First-principles data

DFT-PBEsol run on CuMgRbTe2 in I-4m2, tetragonal, uniaxial strain ε = +2% along [110] (remark: doubtful) finished: hole effective mass m_h* harmonically averaged over directions = 0.526 m_e
BEEF-vdW run on ordered Hf0.5Ti0.5S2 in C2/m, monoclinic finished: hole effective mass m_h* harmonically averaged over directions = 0.314 m_e
GLLB-SC run on delafossite GaAgO2 in R-3m, rhombohedral, +0.75% (0001) biaxial strain (remark: doubtful) finished: hole effective mass m_h* harmonically averaged over directions = 1.038 m_e
rev-vdW-DF2 run on Br in Cmce (remark: doubtful) finished: hole effective mass m_h* harmonically averaged over directions = 2.069 m_e